scattering in proportion to the density of states in r2SCAN with spin-orbit coupling predicts that TbTaRu₂ (Fm3̄m, cubic) (temperature: 300, doping: 20) has a thermoelectric power for 10²⁰ electrons/cm³ at 300 K assuming a relaxation time inversely proportional to the density of states of -5 uV/K and a thermopower at p = 10²⁰ cm⁻³ and T = 300 K with a scattering rate proportional to the density of states of -2 uV/K. scattering in proportion to the density of states in r2SCAN gives K2CdSn (Cmcm) (temperature: 300, doping: 20) a thermoelectric power for 10²⁰ electrons/cm³ at 300 K assuming a relaxation time inversely proportional to the density of states of -58 uV/K and a thermopower at p = 10²⁰ cm⁻³ and T = 300 K with a scattering rate proportional to the density of states of 61 uV/K. scattering in proportion to the density of states in r2SCAN with spin-orbit coupling gives ordered ZrBr₀.₅Cl₀.₅ (R3m, rhombohedral) (temperature: 300, doping: 20) a thermoelectric power for 10²⁰ electrons/cm³ at 300 K assuming a relaxation time inversely proportional to the density of states of 88 uV/K and a thermopower at p = 10²⁰ cm⁻³ and T = 300 K with a scattering rate proportional to the density of states of 83 uV/K.